First-principles data

With PBE, we obtain for the (100) face of SiGe [#62] (19.6 Å film, hydrogen-capped) a distance between the film's outermost nuclei other than H of 17.09 Å and a shortest distance between two atoms other than H of 2.374 Å.

Calculations on the (001) face of diamond cubic Sn (10.0 Å film, hydrogen-capped) with PBE yield a distance between the film's outermost nuclei other than H of 8.149 Å and a shortest distance between two atoms other than H of 2.845 Å.

Calculations on the (110) face of zinc blende SiC (9.3 Å film, hydrogen-capped) with PBEsol yield a distance between the film's outermost nuclei other than H of 7.678 Å and a shortest distance between two atoms other than H of 1.868 Å.

With PBEsol, we obtain for the (010) face of SnSi2Ge3 [#44] (12.1 Å film, hydrogen-capped) a distance between the film's outermost nuclei other than H of 10.29 Å and a shortest distance between two atoms other than H of 2.383 Å.

With PBEsol, we obtain for the (001) surface of diamond-cubic Ge [Fd-3m] (5.7 Å film, hydrogen-capped) a distance between the film's outermost nuclei other than H of 4.172 Å and a shortest distance between two atoms other than H of 2.439 Å.

With PBEsol, we obtain for the (100) surface of Ge5Si [Imm2] (8.0 Å film, hydrogen-capped) a distance between the film's outermost nuclei other than H of 5.926 Å and a shortest distance between two atoms other than H of 2.391 Å.

Calculations on the (110) surface of C [Fd-3m] (5.0 Å film, hydrogen-capped) with PBEsol yield a distance between the film's outermost nuclei other than H of 3.724 Å and a shortest distance between two atoms other than H of 1.519 Å.

Calculations on the (10-10) face of hexagonal diamond Si (13.3 Å film, hydrogen-capped) with PBEsol yield a distance between the film's outermost nuclei other than H of 11.00 Å and a shortest distance between two atoms other than H of 2.343 Å.